Simulation summary

IrCu2 (C2/m) | r²SCAN | mean Ir-site bond distance (CN = 12): 2.612 angstrom